DFT results

zinc-blende GaSb [F-43m], Zn on Ga's site, with the pure elements as reservoirs by rev-vdW-DF2 with HSE06 band edges (remark: an unsure finite-size correction; not checked against measurements) → formation energy with the Fermi level at midgap 0.10 eV, equilibrium charge state for a mid-gap Fermi level -1 e